According to HSE06, a F self-interstitial in PbFCl-type NdSF (remark: 4f levels left out) has an ε(-1/+1) − Ev of 1.81 eV and an Ec − ε(-1/+1) of 0.35 eV.
According to r2SCAN, the (01-12) calcite-type indium(III) borate surface (terminated by a half layer of BO, with O beneath) has an E_surf of 1.22 J m⁻².
According to HSE06, S replacing F in KBi4F13 [I-4] (at (x, y, z) = (0.12, 0.77, 0.28), Wyckoff 8g) (remark: further charges may be stable) has an ε(-1/+3) − Ev of 2.84 eV and an Ec − ε(-1/+3) of 3.77 eV.
According to HSE06, the (111) Mg3Hf2ZrN6 surface [C2/m] (MgHfN2-terminated, with MgZrN2 beneath, from the bulk band edges) has an IP of 4.84 eV.
According to r²SCAN+rVV10 with HSE06 band edges, a missing S atom in RbKS [Pnma] (in the growth regime where the defect forms most readily) (remark: further charges may be stable) has a midgap formation energy of -0.03 eV.
At the r²SCAN with HSE06 band edges level, P replacing S in Au3SbS3 [R3c] shows a zero-phonon line (ZPL) for hole capture at q = -1 of 1.02 eV, a reorganisation energy λ for hole capture by a centre of charge -1 of 0.18 eV, an average phonon energy ⟨ħω⟩ for hole trapping at a defect of charge -1 of 19 meV, a lower-bound Huang-Rhys factor for capture of a hole by the defect with charge -1 of 9.6, a classical barrier ΔEb for non-radiative hole capture in the -1 charge state of 0.97 eV and a peak emission energy Eem for hole capture at charge -1 (if radiative) of 0.84 eV.
According to r2SCAN, a (210)-oriented surface of NiAsS (nickel arsenide sulfide) [P213] (terminated by 2 As, with 2 Ni beneath) has a surface relaxation Δz of the outer As atoms (relative to the slab center, outward positive) of -0.08 angstrom.
According to r²SCAN+rVV10 with HSE06 band edges, Al replacing Zn in BaCaZnP2 [Cmc21] (in the growth regime where the defect forms most readily) has a midgap formation energy of -0.24 eV.
At the r2SCAN level, the (100) RbUO3Cl surface [P21/m] (Rb-terminated, with O beneath) shows a surface relaxation Δz of the outer Rb atoms (relative to the slab center, outward positive) of -0.38 angstrom.
At the r2SCAN level, a neutral O vacancy in BaLu2O4 [Pnma] (site 4c at 0.29 0.25 0.85, O-rich) shows a formation energy of 7.02 eV.
According to r²SCAN with HSE06 band edges, interstitial Cu in MoO3 [P63/m] (remark: further charges may be stable) has a FWHM at 300 K of the luminescence from electron capture by a centre of charge +2 of 0.52 eV.
According to r²SCAN with HSE06 band edges, Ag vacancy in AgCuS [Cmcm] (in the growth that favours it most) has a ΔEf(q = 0) with the Fermi energy at the VBM of 0.40 eV and a ΔEf(q = -1) with the Fermi energy at the VBM of 0.45 eV.
According to r²SCAN+rVV10, the (110) Rb2Se3 surface [Cmc21] (Rb-terminated, with Se and Se beneath, from the bulk band edges) has an E_vac − E_CBM of 3.13 eV.
At the r²SCAN with HSE06 band edges level, Al replacing Hf in Ba2HfTiO6 [P4mm] shows a N_unpaired (q = +1) of 0.00, a N_unpaired (q = 0) of 1 and a N_unpaired (q = -1) of 0.00.
At the r2SCAN level, the (001) Ni2MnGa surface [I4/mmm] (terminated by a half layer of MnGa, with 2 Ni beneath) shows an E_surf of 2.18 J m⁻².
At the r²SCAN with HSE06 band edges level, a missing Al atom in GaAl3O6 [R-3] (6c site (0, 0, 0.43), most favorable growth conditions for this defect) shows a ΔEf(q = +2) with the Fermi energy at the VBM of 3.55 eV, a ΔEf(q = +1) with the Fermi energy at the VBM of 4.59 eV, a ΔEf(q = -2) with the Fermi energy at the VBM of 9.30 eV and a ΔEf(q = -3) with the Fermi energy at the VBM of 12.56 eV.
According to r²SCAN+U, a substitutionally disordered alloy of Ta2V0.667Ni0.333O6 [P42/mnm] has a cell volume per atom of 11.5 Å3/atom.
At the r2SCAN level, Be replacing B adjacent to Be replacing B in c-boron nitride shows an E(d = 3.61 Å) − E(nearest pair) for q = -2 (lowest found) of -0.25 eV.
According to r²SCAN with HSE06 band edges, Ta on the In site in Sr2InTaO6 [P21/c] (remark: further charges may be stable) has an ε(+1/+2) − Ev of 4.79 eV, an Ec − ε(+1/+2) of 1.05 eV, an ε(0/+1) − Ev of 4.95 eV, an Ec − ε(0/+1) of 0.90 eV, an ε(-1/0) − Ev of 5.15 eV and an Ec − ε(-1/0) of 0.70 eV.
According to r²SCAN+rVV10, the (010) CuMgInTe3 surface [Cm] (CuMgInTe3-terminated, with CuMgInTe3 beneath) has a surface relaxation Δz of the outer Cu atoms (relative to the slab center, outward positive) of -0.63 angstrom, a surface relaxation Δz of the outer Te atoms (relative to the slab center, outward positive) of 0.23 angstrom, a surface relaxation Δz of the outer In atoms (relative to the slab center, outward positive) of -0.54 angstrom and a surface relaxation Δz of the outer Mg atoms (relative to the slab center, outward positive) of -0.55 angstrom.
According to r2SCAN, the (130) Ti2GeSi3 surface [C2221] (Ti2GeSi3-terminated, with Ti2GeSi3 beneath) has an E_surf of 1.70 J m⁻².
According to r²SCAN+U+rVV10, the (001) surface of KMo2O2Cl7 [C2/c] (ending in Cl over Cl, from the bulk band edges) has an IP of 7.69 eV.
According to HSE06, Re replacing Mo in 2H-molybdenum(IV) selenide (remark: The perfect crystal gains by a distortion that a defect or a carrier set off in another calculation, so it is probably unstable at 0 K, and these numbers are for the undistorted form) has an ε(0/+1) − Ev of 0.93 eV and an Ec − ε(0/+1) of 0.55 eV.
According to r²SCAN with HSE06 band edges, a Ta self-interstitial in LaTa3O9 [Pnma] (remark: further charges may be stable) has a spectral width of the emission at T = 300 K (h⁺ capture, initial q = +3) of 0.59 eV.